When a single Ru adatom on one layer of pseudomorphic Pd on Cu(100) is calculated with transition-state theory on PBEsol with r2SCAN+rVV10's prefactor (remark: not checked against measurements; the adatom is metastable, as it's lower once it enters or rearranges the surface; the adatom is partly embedded, or the surface buckles under it; probably depends on the cell's size; the added element's arrangement is assumed; the prefactor is assumed, and may be tenfold off), the rate per path of exchange with a surface atom (25 °C) is 0.035 s⁻¹, the rate per path of exchange with a surface atom (100 °C) is 23 s⁻¹, the rate per path of exchange with a surface atom (250 °C) is 37000 s⁻¹ and the rate per path of exchange with a surface atom (400 °C) is 2.2e+06 s⁻¹.
When the Co monomer on Ta(110) with a quarter of the first-layer atoms replaced by In is calculated with transition-state theory on r2SCAN+rVV10 (remark: not checked against measurements; functionals disagree on its spin; the added element's arrangement is assumed; the prefactor is assumed, and may be tenfold off), the rate per path of exchange with a surface atom (25 °C) is 0.0017 s⁻¹, the rate per path of exchange with a surface atom (100 °C) is 2.1 s⁻¹, the rate per path of exchange with a surface atom (250 °C) is 6700 s⁻¹ and the rate per path of exchange with a surface atom (400 °C) is 590000 s⁻¹.
When the Cu monomer on W(110) with a quarter of the first-layer atoms replaced by Ge is calculated with transition-state theory on PBEsol with r2SCAN+rVV10's prefactor (remark: not checked against measurements; the added element's arrangement is assumed; the prefactor is assumed, and may be tenfold off), the rate per path of exchange with a surface atom (25 °C) is 52000 s⁻¹, the rate per path of exchange with a surface atom (100 °C) is 1.7e+06 s⁻¹, the rate per path of exchange with a surface atom (250 °C) is 9.2e+07 s⁻¹ and the rate per path of exchange with a surface atom (400 °C) is 8.3e+08 s⁻¹.
We ran transition-state theory on PBEsol on a Cu monomer on Mo(100) (remark: the same calculation in r2SCAN+rVV10 missed its lab check on barriers; probably depends on the cell's size; the prefactor is assumed, and may be tenfold off) and found that its rate per path of exchange with a surface atom (25 °C) is 4.1e-07 s⁻¹, its rate per path of exchange with a surface atom (100 °C) is 0.0027 s⁻¹, its rate per path of exchange with a surface atom (250 °C) is 61 s⁻¹ and its rate per path of exchange with a surface atom (400 °C) is 16000 s⁻¹.